DFT results

Crystal; System; Functional; β angle [degrees]; Volume/cation [Å³]
monoclinic (P21/c) Hf0.5Zr0.5O2 with C on 1.56% of the anion sites and compensating vacancies on 1.56% of the O sites; stress-free, one quasi-random Hf16Zr16CO62 cell; r²SCAN+rVV10; 99.4; 34.83
monoclinic (P21/c) HfO2 with Y on 3.12% of the cation sites and V on 3.12% of the cation sites; stress-free, one quasi-random Hf30YVO64 cell; r²SCAN+rVV10; 99.2; 34.23
monoclinic (P21/c) HfO2 with Mg on 6.25% of the cation sites and Mo on 6.25% of the cation sites; stress-free, one quasi-random Hf28Mg2Mo2O64 cell; r²SCAN+rVV10; 99.1; 33.89